crystal	symmetry	case	functional	remark	isotropic hyperfine parameter a(⁶⁹Ga) [MHz]	axial hyperfine coupling constant b of ⁶⁹Ga (with A∥ = a + 2b) [MHz]
GaN	-	In substituting for Ga paired with a N vacancy, charge +2, spin 1/2, about Cs symmetry, nucleus: Ga with 4 N at 1.92 to 2.01 Å, 5.19 Å from the atom with the most spin	DD-PBE0 on HSE06 geometries	rough, as it's sensitive to the k-mesh; the isotropic part lacks core polarization	19.1	1.61
β-Ga$_2$O$_3$	C2/m	Cd substituting for Ga, charge +1, spin 1, on the Ga site with 6 O at a mean 2.00 Å, about Cs symmetry, nucleus: Ga with 4 O at 1.82 to 1.88 Å, 1.88 Å from the atom with the most spin, mean of 2 alike	DD-PBE0 on HSE06 geometries	the isotropic part lacks core polarization	-30.4	0.75
GaP	-	N substituting for P paired with S substituting for P, charge 0, spin 1/2, about Cs symmetry, nucleus: Ga with 3 P at 2.34 to 2.35 Å and 1 S at 2.40 Å, 4.31 Å from the atom with the most spin	PBEsol on HSE06 geometries	this charge is never the stable one; the isotropic part lacks core polarization	194	6.75
zinc-blende GaAs	F-43m	Mn on Ga's site, charge -1, spin 5/2, about Td symmetry, nucleus: Ga with 4 As at 2.44 to 2.46 Å, 8.03 Å from the atom with the most spin, mean of 12 alike	PBEsol on HSE06 geometries	the isotropic part lacks core polarization	2.92	0.13